Simulation summary

Compound  Space group  Method  net magnetization [Bohr magnetons per atom]  measured
monoclinic NbBa2O4  P21/c  r²SCAN  0.00  -
Heusler GaVCo2  -  AM05  0.00  saturation moment per atom 0.487 μB (at 4.2 or 5 K)
triclinic V4NaO10  P-1  r2SCAN+U  0.07  -
cubic pyrochlore Re2Cd2O7  -  optB88-vdW  0.00  -
tetragonal Np2BiN2  I4/mmm  r²SCAN  1.18  -
monoclinic TcMnMg2N4  P2  r²SCAN  0.38  -
SrLaZn  I4mm  r²SCAN  0.00  -
orthorhombic La6SiN4  Cmcm  r²SCAN  0.00  -
orthorhombic Ga3Y2  Cmcm  r²SCAN  0.00  -
rhombohedral PuNF  R-3m  r²SCAN  1.33  -
triclinic BiEuBa2O6  P-1  r²SCAN  0.00  -
tetragonal Pt2VTi  P4/mmm  r²SCAN  0.17  -
monoclinic K5OBr2  P21/m  r2SCAN+rVV10  0.00  -
Ag4MnCl7  P1  r2SCAN+U  0.00  -
hexagonal Ni2Eu2Br  P-6m2  r²SCAN  2.73  -
BaAl  R-3m  r2SCAN+rVV10  0.00  -